wurtzite AlN (space group P63mc), Si on Al's site next to Zr on Al's site, charge +1, spin 1/2, about C1 symmetry, nucleus: Al with 4 N at 1.86 to 1.95 Å, 3.27 Å from the atom with the most spin by DD-PBE0 on HSE06 geometries (remark: the isotropic part lacks core polarization) -> a_iso(²⁷Al) 13.1 MHz, axial part b of the aluminum-27 hyperfine interaction (A∥ = A_iso + 2b) 1.42 MHz
alpha-aluminum oxide (space group R-3c), Ca–Y defect pair (CaAl–YAl), charge 0, spin 1/2, about C1 symmetry, nucleus: Al with 6 O at 1.81 to 1.98 Å, 1.96 Å from the atom with the most spin by DD-PBE0 on HSE06 geometries (remark: the isotropic part lacks core polarization) -> a_iso(²⁷Al) -17.7 MHz, axial part b of the aluminum-27 hyperfine interaction (A∥ = A_iso + 2b) -0.49 MHz